RPBE on rescaled r2SCAN geometries gives H at an interstitial site (H_i) in hexagonal pentatitanium trisilicide in P6_3/mcm (p(H2) = 1 bar, compound formation neglected) (remark: not checked against measurements; beyond the dilute limit, so only a formal value) a log10 of the solubility in H atoms per host atom (100 °C) of 1.5 and a log10 of the solubility in H atoms per host atom (400 °C) of -1.0.